crystal, space group, case, functional, remark, atomic volume [A^3/atom]
tetragonal PtSiP2, "P-4m2, No. 115", -, revTPSS, -, 18
orthorhombic HfV3N2, "Amm2, No. 38", -, r2SCAN meta-GGA, -, 12
Ba4BiAsO8, Cmmm, -0.75% uniaxial strain along [100], r2SCAN meta-GGA, -, 17
rhombohedral ZnY2GeO6, "R-3, No. 148", -, BLYP, -, 12
tetragonal B2AsN, "P-4m2, No. 115", +1.5% biaxial strain in the (001) plane, MACE-MPA-0 (machine-learned potential), doubtful: it relaxed to a cell whose proportions differ from the given one's by over 8%, 10
tetragonal BaPtSi3, "I4mm, No. 107", -, r2SCAN meta-GGA, -, 20
cubic Ca2Ir, "Fm-3m, No. 225", -, GGA-PBEsol, -, 26
tetragonal ordered Mg0.5Zn0.5O, "P-4m2, No. 115", -1% uniaxial strain along [001], r2SCAN meta-GGA, -, 12